{"formula": "rhombohedral ordered InP0.2As0.8", "sg": "R3m", "case": "germanium replacing arsenic (site 1 of 4), doped with 25% germanium", "xc": "PBEsol", "theoretical energy separation between the highest filled and lowest empty states [eV]": 0.000}
{"formula": "Li2MgPb", "sg": "P63/mmc", "case": "neutral Mg vacancy, 24-atom cell", "xc": "PBEsol", "remark": "doubtful: the moment doesn't fit the electron count, so bands are partly filled on this k-mesh", "theoretical energy separation between the highest filled and lowest empty states [eV]": 0.000}
{"formula": "monoclinic carbon", "sg": "C2/m", "case": "neutral lattice vacancy (site 1 of 2), 36-site supercell", "xc": "rev-vdW-DF2", "remark": "doubtful: the moment doesn't fit the electron count, so bands are partly filled on this k-mesh", "theoretical energy separation between the highest filled and lowest empty states [eV]": 0.000}
{"formula": "trigonal Cd2Hg3S8Zn3", "sg": "P3m1", "case": "gold replacing zinc (site 2 of 3), doped with 16.7% gold", "xc": "PBE+D4", "theoretical energy separation between the highest filled and lowest empty states [eV]": 0.000}
{"formula": "trigonal MoS2Se2W", "sg": "P3m1", "case": "iron replacing molybdenum, site fraction 1/4", "xc": "LDA", "theoretical energy separation between the highest filled and lowest empty states [eV]": 0.000}
{"formula": "ε-FeSi", "sg": "P213", "case": "Co substituting for Fe, 25% Co", "xc": "HSE03", "remark": "doubtful: the moment doesn't fit the electron count, so bands are partly filled on this k-mesh", "theoretical energy separation between the highest filled and lowest empty states [eV]": 0.000, "total magnetization of the cell [μB]": 4.727, "largest atomic spin magnetic moment [μB]": 1.731}
{"formula": "trigonal Cd3SSeTe", "sg": "P3m1", "case": "neutral vacancy on the tellurium sublattice (site 2 of 2), 36-site supercell", "xc": "PBE", "theoretical energy separation between the highest filled and lowest empty states [eV]": 0.189}
{"formula": "monoclinic Al12CIn6N17", "sg": "Cm", "xc": "PBEsol", "remark": "doubtful", "theoretical energy separation between the highest filled and lowest empty states [eV]": 0.000}
{"formula": "monoclinic BiSb3Se3Te3", "sg": "Cm", "case": "arsenic replacing selenium (next to 3 Bi and 3 Sb), site fraction 1/9", "xc": "r2SCAN+rVV10", "theoretical energy separation between the highest filled and lowest empty states [eV]": 0.000}
{"formula": "tausonite (strontium titanate)", "case": "bismuth replacing titanium, doped with 25% bismuth", "xc": "LDA", "theoretical energy separation between the highest filled and lowest empty states [eV]": 0.000}
{"formula": "monoclinic Al3As2GaPSb", "sg": "Pm", "case": "neutral gallium antisite on the phosphorus site, 32-site supercell", "xc": "PBE0", "remark": "doubtful: the moment doesn't fit the electron count, so bands are partly filled on this k-mesh", "theoretical energy separation between the highest filled and lowest empty states [eV]": 0.000, "total magnetization of the cell [μB]": 1, "largest atomic spin magnetic moment [μB]": 0.118}
{"formula": "tetragonal In2NP", "sg": "P-4m2", "xc": "HSEsol", "theoretical energy separation between the highest filled and lowest empty states [eV]": 0.000}
{"formula": "orthorhombic ordered CdS0.875Se0.125", "sg": "Cmmm", "case": "arsenic replacing sulfur (site 2 of 3), site fraction 1/14", "xc": "TPSS", "remark": "doubtful: the moment doesn't fit the electron count, so bands are partly filled on this k-mesh", "theoretical energy separation between the highest filled and lowest empty states [eV]": 0.000}
{"formula": "trigonal ordered BiTe0.5Se0.5", "sg": "P3m1", "xc": "rev-vdW-DF2", "theoretical energy separation between the highest filled and lowest empty states [eV]": 0.092}
{"formula": "trigonal ordered HgSe0.5Te0.5", "sg": "P3m1", "xc": "vdW-DF", "theoretical energy separation between the highest filled and lowest empty states [eV]": 0.000}
{"formula": "monoclinic Cu4Na2S3", "sg": "C2/m", "case": "arsenic replacing sulfur (site 1 of 3), doped with 16.7% arsenic", "xc": "LDA", "theoretical energy separation between the highest filled and lowest empty states [eV]": 0.000}